Simulation summary

| compound | symmetry | case | theory | remark | result |
|---|---|---|---|---|---|
| Cr1 O4 Sc1 | I41/amd | - | LDA | - | electronic DOS in a window of about ±0.4 eV centered on the Fermi energy 0.417 states/eV per atom; spin polarisation near the Fermi level 80.87 %; maximum local spin moment 0.806 μB |
| Hf6 In1 N1 | R-3 | - | SOGGA11 | - | electronic DOS in a window of about ±0.4 eV centered on the Fermi energy 0.800 states/eV per atom |
| Al1 Hf1 Pd6 | P4/mmm | Zr-for-Hf substitution, 1 in 4 | HSE06 | - | electronic DOS in a window of about ±0.4 eV centered on the Fermi energy 0.234 states/eV per atom |
| Pd1 Pt2 Sb2 | R-3m | In-for-Sb substitution, 1 in 14 | r2SCAN | - | electronic DOS in a window of about ±0.4 eV centered on the Fermi energy 0.376 states/eV per atom |
| Au2 Ba7 Ga2 Y1 | Cm | middle pair | r2SCAN | - | electronic DOS in a window of about ±0.4 eV centered on the Fermi energy 0.874 states/eV per atom; pair binding energy (negative = bound) 0.193 eV |
| Ru2IrCo | P-6m2 | - | LDA | - | electronic DOS in a window of about ±0.4 eV centered on the Fermi energy 1.114 states/eV per atom; spin polarisation near the Fermi level 0.61 %; maximum local spin moment 0.787 μB |
| Ba2Ga3Si | Fmmm | - | r2SCAN | - | electronic DOS in a window of about ±0.4 eV centered on the Fermi energy 0.422 states/eV per atom |
| Ag3 Cu4 | Fmmm | - | N12 | doubtful | electronic DOS in a window of about ±0.4 eV centered on the Fermi energy 0.295 states/eV per atom |